Computed values

Ta2Se5 (space group Pmmn) (-3% biaxial strain in the (001) plane, other dimensions held) was studied in GLLB-SC, where its calculated band gap equals 0.99 eV. Within r2SCAN, Y3Sc2Ga2N7 (space group I4/mmm) (on the lattice of Y3Sc2In2N7) is found to have a calculated band gap of 0.48 eV. monoclinic MoTaTi2Se8 (space group Cm, no. 8) was studied in rVV10, where its calculated band gap equals 0.00 eV. Within WC, tetragonal InAuPd (space group I4mm, no. 107) (-0.75% uniaxial strain along [001]) is found to have a calculated band gap of 0.00 eV. Cu4ZnHgSn2Se6Te2 (space group Cm) (+3% uniaxial strain along [010]) was studied in HSE03, where its calculated band gap equals 0.20 eV. Hf3Rh (space group Cmcm) was studied in HSE06, where its calculated band gap equals 0.00 eV. Within PBEsol+DMFT, orthorhombic SnVS3Se (space group Ima2, no. 46) (+2% biaxial strain in the (001) plane) is found to have a calculated band gap of 0.00 eV. monoclinic CdCu2SiS3Se (space group Cm, no. 8) was studied in PBEsol0, where its calculated band gap equals 2.69 eV.